Computed values

| Formula | Space group | Method | Result |
|---|---|---|---|
| Ca<sub>3</sub>Ga<sub>2</sub> | P4/mbm | DFT (r2SCAN) | average Bader volume of Ca 18.3 Å3; average Bader volume of Ga 42.7 Å3 |
| BaCr<sub>2</sub>FeO<sub>8</sub> | C2/m | r²SCAN+U | electric field gradient V<sub>zz</sub> at Cr 2.05 ×10²¹ V/m²; EFG asymmetry parameter η at the Cr site 0.03; magnitude of C<sub>Q</sub>(Cr) 7.43 MHz; highest ν<sub>NQR</sub>(Cr) 3.71 MHz |
| Ta3V3Ir2 | R32 | DFT (r2SCAN) | reflectance at 450 nm 60 %; reflectance at 550 nm 67 %; reflectance at 633 nm 66 %; reflectance at 650 nm 66 % |
| La2CoAg | P21/m | DFT (r2SCAN) | stiffness coefficient c<sub>46</sub> -2.7 GPa |